Computed values

| formula | space group | case | theory | remark | result |
|---|---|---|---|---|---|
| tetragonal Co₂B | I4/mcm, No. 140 | uniaxially strained by -1% along [110] | PET-OMat-S (machine-learned potential) | - | strain-induced change in total energy 0.930 meV atom⁻¹; uniaxial tensile stress (negative in compression) -3.372 GPa |
| tetragonal CeBiTe | P4/nmm, No. 129 | -4.5% equibiaxial strain in (100), other strain components zero | MACE-MPA-0 (machine-learned potential) | - | strain-induced change in total energy 43.63 meV atom⁻¹; average in-plane stress (σ_xx + σ_yy)/2 (tensile > 0) -5.390 GPa |
| monoclinic B₂SbAs | Cm, No. 8 | uniaxial strain ∥ [100]: +3%, transverse dimensions constant | DFT (PBEsol) | doubtful: two programs disagree under PBEsol | strain-induced change in total energy 11.18 meV atom⁻¹ |
| cubic FeTi₂S₄ | F4̄3m, No. 216 | +3% (111) biaxial strain | PET-OMat-S (machine-learned potential) | - | strain-induced change in total energy 12.71 meV atom⁻¹; average in-plane stress (σ_xx + σ_yy)/2 (tensile > 0) 3.917 GPa |
| orthorhombic Ni₂In | Cmcm, No. 63 | uniaxially strained by -1.5% along [100] | PET-MAD-S 1.6 (machine-learned potential) | - | strain-induced change in total energy 0.474 meV atom⁻¹; uniaxial tensile stress (negative in compression) -0.663 GPa |
| hexagonal NbAu₂ | P6/mmm, No. 191 | +2% (0001) biaxial strain | PET-OMAD-S (machine-learned potential) | - | strain-induced change in total energy 17.28 meV atom⁻¹; average in-plane stress (σ_xx + σ_yy)/2 (tensile > 0) 7.831 GPa |
| orthorhombic Ag₃CuRu₂ | Amm2, No. 38 | -0.75% (001) biaxial strain | CHGNet 0.3.0 (machine-learned potential) | - | strain-induced change in total energy 1.108 meV atom⁻¹; average in-plane stress (σ_xx + σ_yy)/2 (tensile > 0) -1.474 GPa |
| monoclinic Pd₅AuAgIn₅ | Cm, No. 8 | +1% equibiaxial strain in (100), other strain components zero | PET-OMAD-S (machine-learned potential) | - | strain-induced change in total energy 2.863 meV atom⁻¹; average in-plane stress (σ_xx + σ_yy)/2 (tensile > 0) 2.236 GPa |
| PtPd3Ni4 | I4/mmm | -3% biaxial strain in the (001) plane | EAM (force field) | - | strain-induced change in total energy 10.79 meV atom⁻¹; average in-plane stress (σ_xx + σ_yy)/2 (tensile > 0) -4.874 GPa |
| La3Te4 | I-43d | -2% uniaxial strain along [110] | MACE-MPA-0 (machine-learned potential) | - | strain-induced change in total energy 2.053 meV atom⁻¹; uniaxial tensile stress (negative in compression) -1.038 GPa |
| rhombohedral InGaPSb | R3m, No. 160 | uniaxially strained by +3% along [112̄0] | SevenNet-l3i5+D3(BJ) (machine-learned potential) | - | strain-induced change in total energy 3.764 meV atom⁻¹; uniaxial tensile stress (negative in compression) 1.491 GPa |
| tetragonal RhAu₈ | I4/mmm, No. 139 | uniaxially strained by -3% along [001] | PET-OMat-S (machine-learned potential) | - | strain-induced change in total energy 1.030 meV atom⁻¹; uniaxial tensile stress (negative in compression) -0.578 GPa |
| tetragonal V₄W₃ | I4/mmm, No. 139 | +1.2% shear, axes [110] and [001] | PET-OMat-S (machine-learned potential) | - | strain-induced change in total energy 0.269 meV atom⁻¹; σ_shear 0.463 GPa |
| hexagonal Pd₂Pb | P6₃/mmc, No. 194 | +2% (0001) biaxial strain | EAM (force field) | - | strain-induced change in total energy 8.742 meV atom⁻¹; average in-plane stress (σ_xx + σ_yy)/2 (tensile > 0) 3.440 GPa |
| rhombohedral SnPb₄Se₅ | R3̄m, No. 166 | uniaxially strained by +1.2% along [11̄00] | PET-MAD-S 1.6 (machine-learned potential) | - | strain-induced change in total energy 0.486 meV atom⁻¹; uniaxial tensile stress (negative in compression) 0.481 GPa |
| monoclinic Y₂Ni₆AlTl₃ | C2/m, No. 12 | +3% (100) biaxial strain | PET-OMat-S (machine-learned potential) | - | strain-induced change in total energy 11.03 meV atom⁻¹; average in-plane stress (σ_xx + σ_yy)/2 (tensile > 0) 3.059 GPa |
| tetragonal CsAuBr3 perovskite | I4/mmm | -1.6% biaxial strain in the (001) plane | DFT (PBEsol) | - | strain-induced change in total energy 3.135 meV atom⁻¹; average in-plane stress (σ_xx + σ_yy)/2 (tensile > 0) -0.958 GPa |
| A15 W | - | uniaxially strained by +1% along [111] | r2SCAN meta-GGA | - | strain-induced change in total energy 1.468 meV atom⁻¹; uniaxial tensile stress (negative in compression) 2.837 GPa |
| orthorhombic ZrTi₅S₈ | Cmmm, No. 65 | uniaxially strained by +1.5% along [001] | MACE-MPA-0 (machine-learned potential) | - | strain-induced change in total energy 1.095 meV atom⁻¹; uniaxial tensile stress (negative in compression) 1.382 GPa |
| IrRhSi2 | P21/m | +1% biaxial strain in the (010) plane, other dimensions held | DFT (PBEsol) | - | strain-induced change in total energy 4.726 meV atom⁻¹; average in-plane stress (σ_xx + σ_yy)/2 (tensile > 0) 5.528 GPa |
| rhombohedral YRhH₆ | R3̄m, No. 166 | uniaxial strain ∥ [0001]: -3%, transverse dimensions constant | r2SCAN meta-GGA | - | strain-induced change in total energy 3.531 meV atom⁻¹; uniaxial tensile stress (negative in compression) -4.271 GPa |
| triclinic C₂H₆N₁₀O₂ | P1̄, No. 2 | +2% (001) biaxial strain | r2SCAN+D3(BJ) | - | strain-induced change in total energy 1.222 meV atom⁻¹; average in-plane stress (σ_xx + σ_yy)/2 (tensile > 0) 1.039 GPa |
| tetragonal Pb₄SbAsBr₂ | I4̄m2, No. 119 | +4.5% equibiaxial strain in (001), other strain components zero | MS0 | - | strain-induced change in total energy 34.91 meV atom⁻¹; average in-plane stress (σ_xx + σ_yy)/2 (tensile > 0) 3.466 GPa |
| orthorhombic RhNiPt₂Al₄ | Imm2, No. 44 | uniaxially strained by -1.6% along [010] | r2SCAN meta-GGA | doubtful: the k-mesh, or the interpolation on it, may be too coarse | strain-induced change in total energy 0.107 meV atom⁻¹; uniaxial tensile stress (negative in compression) -0.092 GPa |
| SnCd3SeTe3 | Amm2 | +1.5% shear strain between [100] and [010] | PET-OMat-S (machine-learned potential) | - | strain-induced change in total energy 0.247 meV atom⁻¹; σ_shear 0.150 GPa |
| scheelite-type ZrGeO₄ | - | +6.75% shear, axes [100] and [001] | rigid-ion Morse (force field) | - | strain-induced change in total energy 13.35 meV atom⁻¹; σ_shear 5.933 GPa |
| N-Nb₂O₅ | - | -3.6% (001) biaxial strain | PET-OMat-S (machine-learned potential) | - | strain-induced change in total energy 42.52 meV atom⁻¹; average in-plane stress (σ_xx + σ_yy)/2 (tensile > 0) -12.28 GPa |
| TaNiPt | C2/m | +1% biaxial strain in the (001) plane | CHGNet 0.3.0 (machine-learned potential) | - | strain-induced change in total energy 1.148 meV atom⁻¹; average in-plane stress (σ_xx + σ_yy)/2 (tensile > 0) 1.206 GPa |
| h-WO₃ | P6/mmm, No. 191 | +1% (112̄0) biaxial strain | DFT (PBEsol) | - | strain-induced change in total energy 4.293 meV atom⁻¹; average in-plane stress (σ_xx + σ_yy)/2 (tensile > 0) 4.829 GPa |
| cubic Zr₃InN | Pm3̄m, No. 221 | uniaxially strained by -3% along [001] | BEEF-vdW | doubtful | strain-induced change in total energy -0.496 meV atom⁻¹ |
| α-PbO₂ | Pbcn, No. 60 | uniaxially strained by -1.6% along [001] | r2SCAN meta-GGA | - | strain-induced change in total energy 1.569 meV atom⁻¹; uniaxial tensile stress (negative in compression) -2.097 GPa |
| Sn₂GeSe₆ | - | two-dimensional structure, under an in-plane biaxial strain of -0.5% | DFT (PBEsol) | - | strain-induced change in total energy 0.677 meV atom⁻¹; average in-plane stress (tensile positive) -0.453 N/m |